RPBE//rev-vdW-DF2 run on Al(N(CH3)2)2(acac) adsorbed on Al-terminated NiAl(100), acac: acetylacetonate (remark: the same calculation in rev-vdW-DF2 missed its lab check) finished: E_ads (negative if bound) = -1.60 eV, E_form (ref. Al(s), CH4(g), H2O(g), NH3(g), H2(g)) = 7.27 eV
optB88-vdW//rev-vdW-DF2 run on CH3CH(CH3)OH adsorbed on Mo(110) precovered with 8.0 Cl per nm², 1.12 nm² cell (remark: the same calculation in rev-vdW-DF2 missed its lab check on clean surfaces; the layer rearranges into a higher form than its reference, and a lower one may exist) finished: E_ads (negative if bound) = -0.62 eV, change in E_ads with respect to the pristine surface (positive = less strongly bound) = 0.46 eV
rev-vdW-DF2 run on SiH2I2* on NiSi2(111) (Si-terminated) with 6.1 I per nm² pre-adsorbed, A = 1.15 nm² (remark: this method missed its lab check on clean surfaces) finished: E_ads (negative if bound) = -0.51 eV, change in E_ads with respect to the pristine surface (positive = less strongly bound) = 0.03 eV
rev-vdW-DF2 run on CH3 adsorbate on Rh(111) predosed with 1.3 hfac per square nanometre, 1.57 nm² cell, hfac: hexafluoroacetylacetonate (remark: this method missed its lab check on clean surfaces) finished: E_ads (negative if bound) = -2.25 eV
r2SCAN+rVV10 run on O2 adsorbed on GaAs(100)-(2×2), ending in As dimers with one H each, coverage 0.78 per nm², intact (remark: not checked against measurements; a bond of the surface opens) finished: adsorption energy E_ads (negative = exothermic) = -1.20 eV
rev-vdW-DF2 run on atomic I adsorbed on Si-terminated Mo5Si3(110) (remark: this method missed its lab check) finished: E_ads (negative if bound) = -3.10 eV, energy of formation from HI(g) and H2(g) = -1.97 eV
RPBE-D3//r2SCAN+rVV10 run on SiMe3(NHSiMe3) adsorbed on bare monoclinic HfO2(001), molecularly adsorbed at 0.95 per nm² (remark: not checked against measurements; the surface is metastable, as it has a lower form; at best metastable, as a reacted form is lower in r2SCAN+rVV10; a bond of the surface opens) finished: adsorption energy E_ads (negative = exothermic) = -1.17 eV
r2SCAN+rVV10//rev-vdW-DF2 run on atomic Cl adsorbed on Si-terminated C54-TiSi2(111) precovered with 5.9 I per nm², A = 1.36 nm² (remark: the same calculation in rev-vdW-DF2 missed its lab check on clean surfaces; the surface itself rearranges; the layer has a lower arrangement that the search missed) finished: E_ads (negative if bound) = -3.24 eV, change in E_ads with respect to the pristine surface (positive = less strongly bound) = 0.08 eV
rev-vdW-DF2 run on adsorbed Al(C2H5)3 on the aluminum-terminated (110) surface of Al3Ta already bearing 7.2 CH3 per square nanometer, A = 1.4 nm² (remark: this method missed its lab check on clean surfaces; it may split as it lands; the layer has a lower arrangement that the search missed) finished: E_ads (negative if bound) = -0.65 eV
RPBE//rev-vdW-DF2 run on Ru(dmbd)(CO)3 adsorbed on Al-terminated RuAl(100) precovered with 16.1 H per nm², 1.61 nm² cell, dmbd: 2,3-dimethylbutadiene (remark: the same calculation in rev-vdW-DF2 missed its lab check on clean surfaces) finished: E_ads (negative if bound) = -0.22 eV, change in E_ads with respect to the pristine surface (positive = less strongly bound) = -0.47 eV
rev-vdW-DF2 run on SiH2I2 adsorbed on Ru/Si-terminated CsCl-type RuSi(110) precovered with 14.4 Si per nm², 0.97 nm² cell (remark: this method missed its lab check on clean surfaces) finished: E_ads (negative if bound) = -0.55 eV
rev-vdW-DF2 run on MoI4 adsorbed on Si-terminated Mo3Si(110) precovered with 8.9 Si per nm², 1.35 nm² cell (remark: this method missed its lab check on clean surfaces) finished: E_ads (negative if bound) = -2.86 eV
RPBE//rev-vdW-DF2 run on surface-bound AlH3 on aluminum-terminated Ni2Al3(10-11) (remark: the same calculation in rev-vdW-DF2 missed its lab check) finished: E_ads (negative if bound) = -1.95 eV, reaction energy for formation from Al(s) and H2(g) = -0.66 eV
r2SCAN+rVV10 run on TaCl5 on hydroxylated wurtzite ZnO(0001) (5.6 bridging OH/nm²), molecularly adsorbed at 0.92 per nm² (remark: not checked against measurements; the slab has an unscreened polarization field; at best metastable, as a reacted form is lower in r2SCAN+rVV10; a bond of the surface opens) finished: adsorption energy E_ads (negative = exothermic) = -4.15 eV
RPBE//rev-vdW-DF2 run on atomic Cl adsorbed on Al/Co-terminated CoAl(110) precovered with 13.2 Al per nm², 0.91 nm² cell (remark: the same calculation in rev-vdW-DF2 missed its lab check on clean surfaces; the surface itself rearranges) finished: E_ads (negative if bound) = -3.59 eV, change in E_ads with respect to the pristine surface (positive = less strongly bound) = -0.35 eV
rev-vdW-DF2//r2SCAN+rVV10 run on acetic acid adsorbed on bare monoclinic ZrO2(001), molecularly adsorbed at 0.93 per nm² (remark: the surface is metastable, as it has a lower form; a bond of the surface opens) finished: adsorption energy E_ads (negative = exothermic) = -2.36 eV
rev-vdW-DF2//r2SCAN+rVV10 run on SiH2(NHtBu)2 adsorbed on Si(111), with one Cl on each top Si atom, molecularly adsorbed at 0.65 per nm² (remark: not checked against measurements) finished: adsorption energy E_ads (negative = exothermic) = -0.48 eV
ωB97M-V//r2SCAN+rVV10 run on Hf(NEtMe)4 adsorbed on bare bixbyite In2O3(111), molecularly adsorbed at 0.56 per nm² (remark: not checked against measurements) finished: adsorption energy E_ads (negative = exothermic) = -3.32 eV
RPBE//rev-vdW-DF2 run on CH3OH on Ru(0001) at an initial Cp coverage of 1.3 nm⁻², A = 1.59 nm² (remark: the same calculation in rev-vdW-DF2 missed its lab check on clean surfaces) finished: E_ads (negative if bound) = 0.03 eV
r2SCAN+rVV10//rev-vdW-DF2 run on Si2H6 adsorbed on Co/Si-terminated CoSi(100) precovered with 3.4 CH2CHCH2 per nm², 1.17 nm² cell (remark: the same calculation in rev-vdW-DF2 missed its lab check on clean surfaces; the layer rearranges into a higher form than its reference, and a lower one may exist; an adsorbed state may be short-lived; it may split as it lands; the slab's lower magnetic state isn't used) finished: E_ads (negative if bound) = -2.11 eV, change in E_ads with respect to the pristine surface (positive = less strongly bound) = 0.56 eV
optB88-vdW//rev-vdW-DF2 run on ScCp3 adsorbed on Al/Sc-terminated Al3Sc(111) precovered with 2.5 CH3CH(CH2)CH3 per nm², 2.03 nm² cell (remark: the same calculation in rev-vdW-DF2 missed its lab check on clean surfaces) finished: E_ads (negative if bound) = -1.77 eV, change in E_ads with respect to the pristine surface (positive = less strongly bound) = -0.26 eV
vdW-DF2 run on HBr on unpassivated TiC(100), molecularly adsorbed at 0.82 per nm² (remark: the same calculation in r2SCAN+rVV10 missed its lab check; at best metastable, as a reacted form is lower in r2SCAN+rVV10) finished: adsorption energy E_ads (negative = exothermic) = -0.23 eV
HSE06-D3//r2SCAN+rVV10 run on WF6 adsorbed on amorphous Si3N4 (F: 4.3 nm⁻², NH: 4.3 nm⁻²), molecularly adsorbed at 0.86 per nm² (remark: not checked against measurements; one small patch, and a learned potential made the glass; the surface is metastable, as it has a lower form; at best metastable, as a reacted form is lower in r2SCAN+rVV10) finished: adsorption energy E_ads (negative = exothermic) = -0.48 eV
RPBE//rev-vdW-DF2 run on SiH3Cl on Si-terminated tetragonal WSi2(112) with 6.4 preadsorbed Br atoms per nm², A = 1.24 nm² (remark: the same calculation in rev-vdW-DF2 missed its lab check on clean surfaces; the surface itself rearranges; the layer has a lower arrangement that the search missed) finished: E_ads (negative if bound) = 0.31 eV, change in E_ads with respect to the pristine surface (positive = less strongly bound) = 0.16 eV